Crystal; Space group; Functional; Remark; CBM effective mass [m0]
FeInF6; R-3; PBEsol; not the ground state; 3.74
Ba2HfPtO6; Fm-3m; r2SCAN; doubtful; 0.47
CaSr2BN3; No. 123; PBEsol+SOC; -; 0.29
silver strontium iodide (Ag2SrI4); No. 12; HSE06; -; 0.29
TlLi2SbO4; No. 121; HISS+SOC; -; 0.84
Al2Au2SeS3; No. 1; mBEEF; -; 0.36
Ag4Rb2KCsTe4; No. 107; r2SCAN; -; 0.19
Au2ZnSiS4; I-42m; r2SCAN; -; 0.15
Sn2F3Cl; No. 63; SOGGA; -; 0.57
Pb3Sr2GeSb3As; No. 8; HLE16; doubtful: the gap is so narrow that the bands may be inverted; 0.34
SnHgCu2Te3Se; No. 8; HSE06; -; 0.05
Ga4Se3S5; P1; MS0; -; 0.32
AgBaPO4; No. 82; r2SCAN; -; 0.56
strontium tin fluoride (SrSnF6); No. 166; PBEsol; -; 0.57
potassium rubidium silver oxide (KRbAg2O4); No. 38; r²SCAN+D4; -; 1.24
CaOCl; No. 12; rev-vdW-DF2; doubtful; 1.34